Computed values

Experiment gives Rb2TiF6 (P-3m1) a density of 3.6 g/cm³.
Q: What does PBE give for rubidium hexafluorotitanate(IV) (Rb2TiF6) (No. 164)?
A: The volumetric mass density is 3.540 g/cc, the ⟨dNN⟩ is 2.150 Å, the length of lattice vector a is 6.036 Å, the lattice parameter c is 4.949 Å and the average distance from the Rb site to its 12 nearest neighbors is 3.092 Å.

Q: What does PBE give for YAlP2 (No. 156)?
A: The volumetric mass density is 2.855 g/cc, the ⟨dNN⟩ is 2.467 Å, the length of lattice vector a is 4.139 Å, the lattice parameter c is 6.972 Å and the average distance from the Y site to its 4 nearest neighbors is 2.672 Å.